Calculated properties

Task: estimate the rev-vdW-DF2 result for cyclo[C(CH$_2$CH$_3$)CH$_2$CH$_2$CH$_2$CH$_2$CH$_2$]* on Ru(10$\bar{1}$1).
Answer: minimum adsorbate–surface C–Ru distance 2.17 Å, minimum adsorbate–surface H–Ru distance 1.80 Å, r$_{max}$(C–C), adsorbate-internal bonds 1.54 Å and longest C–H bond in the adsorbed species 1.26 Å

Task: estimate the vdW-DF2 result for AcOH adsorbed on the bare RuAl(110) surface (coverage 1.00 per nm², intact).
Answer: shortest C-Ru bond length between adsorbate and surface 2.16 Å